At the optB88-vdW level, a neutral S vacancy (site 2 of 4) in Cd4HgS4Se (Cm) (30-atom cell, from the pure elements) (remark: doubtful: it includes the strain energy of another functional's geometry) shows a formation energy of 2.63 eV. According to SCAN+rVV10, the point defect Bᵢ⁰ in AuNiSb (F4̄3m) (relative to the pure elements, supercell of 24 atoms) (remark: doubtful: it includes the strain energy of another functional's geometry) has a formation energy of 1.69 eV. At the PBEsol level, a neutral Si vacancy in Pt4GaSi (P4/mmm) (24-atom cell, from the pure elements) shows a formation energy of 3.84 eV. According to PET-OMat-S (machine-learned potential), a neutral Y-on-Fe antisite in YFeIn5 (P4/mmm) (28-atom cell, from the pure elements) has a formation energy of 0.44 eV. At the optPBE-vdW level, the point defect v(As)⁰ (site 2 of 3) in InAl₇P₅As₃ (Cm) (relative to the pure elements, supercell of 32 atoms) (remark: doubtful: it includes the strain energy of another functional's geometry) shows a formation energy of 2.94 eV. According to PBEsol, a neutral Cu-on-Au antisite (site 1 of 2) in Ba2Au3Cu (Fmmm) (36-atom cell, from the pure elements) has a formation energy of 1.07 eV. According to HSE06, the point defect v(Sn)⁰ in Sr₂Zn₆Sn₃ (P31m) (relative to the pure elements, supercell of 33 atoms) (remark: doubtful: it includes the strain energy of another functional's geometry) has a formation energy of 1.28 eV. According to PBEsol, the point defect v(Fe)⁰ in NbFe₄Pd (F4̄3m) (relative to the pure elements, supercell of 24 atoms) has a formation energy of 2.03 eV. According to MACE-MPA-0 (machine-learned potential), the point defect v(S)⁰ (site 3 of 4) in CdZnSSe (R3m) (relative to the pure elements, supercell of 48 atoms) has a formation energy of 2.32 eV. At the HSE06 level, a neutral O interstitial in MnNi6Zn (P-6m2) (24-atom cell, from the pure elements) (remark: doubtful: it includes the strain energy of another functional's geometry) shows a formation energy of 0.12 eV. At the PBEsol level, the point defect P(B)⁰ in Al₃BP₂As₂ (Pmm2) (relative to the pure elements, supercell of 72 atoms) (remark: doubtful) shows a formation energy of -0.06 eV. At the PBEsol level, the point defect Y(In)⁰ (next to 6 Rh) in Y₂Rh₃PdIn₂ (P3m1) (relative to the pure elements, supercell of 32 atoms) shows a formation energy of -0.37 eV.